{"formula": "zircon GdO4V", "case": "+1.5% uniaxial strain along [110], other dimensions held", "xc": "DFT-PBEsol", "magnetic moment [μB per atom]": 1.17}
{"formula": "C2H6Mg", "sg": "P2_1/c", "xc": "r²SCAN+D3(BJ)", "volume per atom [Å^3/atom]": 8.3}